Computed values

1. CrB-type BNi: DFT-PBEsol E_f -0.30 eV atom⁻¹ [experimental value: formation enthalpy -46.4 kJ/mol (orthorhombic, 298 K)]
2. (10-10)-oriented ε-NTa surface (P-62m, No. 189), 6.0 Å film: DFT-PBEsol work function 3.74 eV [experimental value: NTa (phase not stated): work function 4.3 eV (film, approximate, gate metal)]
3. In2PSb (R3m): revPBE+D3(BJ) electronic DOS in a window of about ±0.2 eV centered on the Fermi energy 0.053 states/eV per atom
4. monoclinic Y₂Sc₃AlN₆ (yttrium scandium aluminum nitride) (C2/m, No. 12): DFT-r2SCAN calculated E_gap 0.60 eV
5. trigonal C₆Ge₅Si (P31m, No. 157), substitutional Al on the Ge site (Al_Ge) (site 2 of 3), 6.67% Al: DFT-r2SCAN unit-cell edge length a 5.508 Å, lattice constant c 5.515 Å, average distance from the impurity site to the 3 nearest atoms 2.000 Å, relative change in mean atomic volume 0.147 %
6. SSe₂Sn₄Te₅, sheet: DFT-PBE electronic DOS in a window of about ±0.4 eV centered on the Fermi energy 0.299 states/eV per atom
7. TiCu (P-6m2), (11-20) surface, 6.8 Å film: BLYP (remark: doubtful: it includes the strain energy of another functional's geometry) surface energy γ 1.31 J/m²
8. orthorhombic ZrTi₇N₄ (zirconium titanium nitride) (Amm2, No. 38), neutral N-site vacancy (V_N) (site 1 of 3), 24-atom cell: DFT-PBE electronic DOS in a window of about ±0.4 eV centered on the Fermi energy 0.660 states/eV per atom
9. GeTe, sheet: DFT-PBE ionization energy 4.29 eV
10. In2GaSb3 (Imm2), (010) surface, 20.3 Å film: LAK calculated lowest direct band-gap energy E_dir 0.583 eV
11. TiMoGe2Si2 (F222): DFT-PBE E_f -0.35 eV atom⁻¹
12. rhombohedral GaInN₂ (gallium indium nitride) (R-3m, No. 166): PET-MAD-S 1.6+D3(BJ) (machine-learned potential) E_f -0.09 eV atom⁻¹
13. rhombohedral VFeBr₆ (vanadium iron bromide) (R3, No. 146): DFT-HSE06 (remark: not the ground state) largest local magnetic moment (spin contribution) 4.019 μ_B
14. 1T'-MoTe₂: PBE+rVV10L electronic DOS in a window of about ±0.4 eV centered on the Fermi energy 0.368 states/eV per atom
15. monoclinic W₂MoS₆ (tungsten molybdenum sulfide) (Cm, No. 8), sheet, 1 layer: HSE06@PBE EA 3.51 eV
16. CsMn2P2 (I4/mmm), (101) surface, 3.6 Å film: DFT-PBEsol mean distance to the closest neighbouring atom 2.455 Å, slab thickness d between the centres of the outermost atoms 2.400 Å, min. internuclear distance 2.202 Å
17. rhombohedral Li₂NbBiO₆ (lithium niobium bismuth oxide) (R-3, No. 148), (11-20) facet, 7.8 Å film: DFT-PBEsol ionization energy 7.04 eV
18. perovskite F₃KMg, neutral Li in an interstitial position (Liᵢ), 40-atom cell, from the pure elements: SevenNet-l3i5 (machine-learned potential) ΔE_f 0.51 eV
19. rhombohedral Y₂O₃ (yttrium oxide) (R-3c, No. 167), (0001) facet, 12.7 Å film: DFT-PBE calculated E_gap 2.20 eV [experimental value: bulk Y2O3 (Ia-3): band gap 5.6 eV (approximate value)]
20. orthorhombic GaAl₄As₅ (gallium aluminum arsenide) (Imm2, No. 44), (1 0 0) facet, 4.0 Å film: DFT (LDA) EA 3.95 eV
21. monoclinic NaLaCd₄P₄ (sodium lanthanum cadmium phosphide) (P2/m, No. 10), (1 0 0) facet, 21.0 Å film: DFT-PBE calculated E_gap 0.95 eV
22. PtPdSe2S2 (Pc), sheet, 2 layers: HSE06@PBE EA 4.03 eV
23. Cu3Au-type Au₃Li: DFT-PBEsol (remark: doubtful) electronic DOS in a window of about ±0.2 eV centered on the Fermi energy 0.248 states/eV per atom
24. MgAl₂Si₂ (magnesium aluminum silicide), (11-20) film, about 8 Å thick (on the ordered crystal's own axes), with Sn for the outermost Al: DFT-HSE06 (remark: doubtful: this k-mesh is coarse for a metal) work function 4.48 eV